{"formula": "gaseous InHI", "case": "name: hydridoiodoindium", "xc": "B2GP-PLYP-D3(BJ)//ωB97X-D3(BJ)", "remark": "not checked against measurements", "vertical ionization potential [eV]": 7.89, "adiabatic ionization energy [eV]": 7.02, "adiabatic electron affinity (EA_a) [eV]": 2.29}
{"formula": "gaseous MoCl5", "case": "name: molybdenum pentachloride", "xc": "CCSD(T)//ωB97X-D3(BJ)", "remark": "not checked against measurements; a large triples correction", "vertical ionization potential [eV]": 9.17}
{"formula": "gaseous CrBr", "case": "name: chromium monobromide", "xc": "r2SCAN-D4//ωB97X-D3(BJ)", "remark": "not checked against measurements; an electronic state is unsure", "vertical ionization potential [eV]": 8.31, "adiabatic ionization energy [eV]": 8.26}
{"formula": "gaseous Re(O)Me", "case": "name: methyloxorhenium", "xc": "ωB97M-V//ωB97X-D3(BJ)", "vertical ionization potential [eV]": 8.46}
{"formula": "gaseous SnFCl3", "case": "name: trichlorofluorotin", "xc": "B2GP-PLYP-D3(BJ)//ωB97X-D3(BJ)", "remark": "not checked against measurements", "vertical ionization potential [eV]": 12.33, "adiabatic ionization energy [eV]": 11.56, "vertical EA [eV]": 1.33, "adiabatic electron affinity (EA_a) [eV]": 2.52, "vertical detachment energy of the anion [eV]": 3.62}
{"formula": "gaseous RhCp(CO)(OH2)", "case": "name: aqua(carbonyl)(cyclopentadienyl)rhodium", "xc": "PBE0-D3(BJ)//ωB97X-D3(BJ)", "remark": "not checked against measurements", "vertical ionization potential [eV]": 6.52, "adiabatic ionization energy [eV]": 6.23, "vertical EA [eV]": 0.26, "AEA to a weakly bound anionic complex of fragments [eV]": 1.27}
{"formula": "gaseous CH4", "case": "name: methane", "xc": "r2SCAN-D4//ωB97X-D3(BJ)", "remark": "this method's mean absolute error is over its lab check's limit", "vertical ionization potential [eV]": 13.98}
{"formula": "gaseous Bi(SH)", "case": "name: (sulfanyl)bismuth", "xc": "PBE0-D3(BJ)//ωB97X-D3(BJ)", "remark": "not checked against measurements", "vertical ionization potential [eV]": 7.77, "adiabatic ionization energy [eV]": 7.78, "vertical EA [eV]": 1.30, "adiabatic electron affinity (EA_a) [eV]": 1.41, "vertical detachment energy of the anion [eV]": 1.41}